Calculated properties

According to HSE06 hybrid DFT, the (1 1 0) facet of tetragonal Pd5Pt4Zn4 [I4/m, tetragonal] (20.5 Å film) has a mean density of states in a window of roughly ±0.2 eV centred on E_F of 0.368 states/eV per atom. At the DFT (PBEsol) level, the (1 0 0) facet of tetragonal Al4Cu2Ir2Ru [I-4m2, tetragonal] (4.0 Å film) shows a mean density of states in a window of roughly ±0.2 eV centred on E_F of 0.548 states/eV per atom.